r2SCAN+rVV10 gives Zr₆Ba₂BCl₁₇ (space group I4/m, tetragonal) a gap slope with pressure of 5.1 meV/GPa, a theoretical gap slope with log volume of -0.13 eV, a theoretical least direct gap slope with log volume of 0.35 eV and a hydrostatic bulk modulus of 24.7 GPa.
r²SCAN predicts that Dion–Jacobson Ta₂NdCsO₇ (space group P4/mmm, tetragonal) (remark: 4f levels left out) has a gap slope with pressure of 7.5 meV/GPa, a theoretical gap slope with log volume of -0.59 eV, a theoretical least direct gap slope with log volume of 1.27 eV and a hydrostatic bulk modulus of 78.7 GPa.
r2SCAN+rVV10 gives C₁₂H₈Br₂O (space group Ccc2, orthorhombic) a gap slope with pressure of -143 meV/GPa, a theoretical gap slope with log volume of 1.45 eV, a theoretical least direct gap slope with log volume of 1.43 eV and a hydrostatic bulk modulus of 10.2 GPa.
r2SCAN+rVV10 gives C₁₂H₃₆Cl₃CrO₆S₆ (space group R3̄, rhombohedral) a gap slope with pressure of 34.5 meV/GPa, a theoretical gap slope with log volume of -0.45 eV, a theoretical least direct gap slope with log volume of -0.51 eV, a log moment slope with log volume of 0.01 and a hydrostatic bulk modulus of 13.1 GPa.